DFT results

At the r²SCAN level, hexagonal Mo3VH4 (P63/mmc) shows a net moment of 0.0 μB per atom.
According to r²SCAN+U, CoSi2O5 (P21) has a net moment of 0.0 μB per atom.
According to HSE, cubic PtBaO3 (Pm-3m) has a net moment of 0.0 μB per atom.
According to r²SCAN, tetragonal U3BaCs4O12 (I-4m2) has a net moment of 0.0 μB per atom.
According to GGA-PBE, orthorhombic TiNiBa2S4 (Fddd) has a net moment of 0.0 μB per atom.
According to r²SCAN, tetragonal Pb2K3F11 (I4/mmm) has a net moment of 0.0 μB per atom.
At the r²SCAN level, orthorhombic Nb3KO6 (Immm) shows a net moment of 0.0 μB per atom.
According to HSEsol, orthorhombic HfHgCu2Te4 (Pma2) has a net moment of 0.0 μB per atom.
According to r²SCAN, orthorhombic Ti7Zr6B16 (Immm) has a net moment of 0.0 μB per atom.
According to HSEsol, orthorhombic BaRbPO4 (Pnma) has a net moment of 0.0 μB per atom.
At the r²SCAN+rVV10 level, V3O2(PO4) (P-1) shows a net moment of 0.0 μB per atom.
According to r²SCAN, rhombohedral LaCs3F6 (R-3) has a net moment of 0.0 μB per atom.